Simulation summary

With GGA-PBEsol, we obtain for GaAlB2N4 (Cm) a lowest optical phonon at the zone centre (negative if imaginary) of 188.5 cm⁻¹, a mean electronic relative permittivity of 5.154 and a long-wavelength refractive index (mean over directions) of 2.270.